Calculated properties

Formula  Space group  System  Method  Remark  Result
Ta-Rh-Co-Zn compound TaRhCoZn  F-43m  -  PET-OMat-S (machine-learned potential)  doubtful: the cell is unstable against strain in DFT  G_Hill 52.25 GPa; Young's modulus (Voigt–Reuss–Hill average) 144.0 GPa; second-order elastic constant C11 222.5 GPa; second-order elastic constant C12 184.2 GPa; second-order elastic constant C44 99.46 GPa; Hill-averaged Poisson ratio 0.378
perovskite zinc metagermanate  Pnma  substitutional Pb on the Zn site (Pb_Zn), substituted fraction x = 1/8  DFT-PBEsol  -  calculated energy gap between occupied and unoccupied states 0.709 eV
PbCd2STe2  P3m1  substitutional Zn on the Cd site (Zn_Cd) (next to 4 Te), substituted fraction x = 1/8  PBEsol+D3  doubtful: it includes the strain energy of another functional's geometry  substitution energy 0.08 eV
Nb-Mo compound Nb7Mo5  Cmmm  -  DFT (r2SCAN)  -  a-axis lattice constant 6.483 Å; cell parameter along the b axis 19.43 Å; lattice parameter c 3.221 Å
Ti-Ru-Cu compound Ti3Ru2Cu  P4/mmm  -  optB88-vdW  -  density of states N(E) averaged over approximately EF ± 0.4 eV 0.707 states/eV per atom
CoCuAl12  Cmmm  -  PET-OMat-S (machine-learned potential)  -  transverse acoustic velocity vT in polycrystalline form 2.718 km s⁻¹; Debye temperature ΘD from the average sound velocity 367.8 K
Fe-Pd-Ni compound Fe2PdNi  I4/mmm  (100) slab, 5.4 Å thin film  hybrid DFT (HSE06)  -  calculated band gap Eg 0.00 eV
Rb2NiSb2  -  (100) film, about 7 Å thick (on the ordered crystal's own axes), with Bi for the outermost Sb  DFT-PBEsol  -  mean nearest-neighbour (NN) spacing 2.888 Å; vertical distance between the top and bottom atoms 6.002 Å; first-neighbor distance from a substitutional site to the film's host atoms 2.620 Å
AgCrTe2  R-3m  (10-10) surface, 4.5 Å film  WC  -  calculated band gap Eg 0.00 eV
Y-Ni-Cu compound YNiCu  -  thin (110)-oriented layer, ~9 Å thick, indexed on the ordered crystal's axes  hybrid DFT (HSE06)  -  E_vac − EF 3.06 eV
Ca-Y-Pd-In compound CaYPd4In2  P-6m2  substitutional W on the Ca site (W_Ca), substituted fraction x = 1/4  hybrid DFT (HSE06)  -  density of states N(E) averaged over approximately EF ± 0.4 eV 0.443 states/eV per atom
Rh-Pt compound RhPt5  P4/mmm  (110) slab, 7.8 Å thin film  hybrid DFT (HSE06)  -  calculated band gap Eg 0.00 eV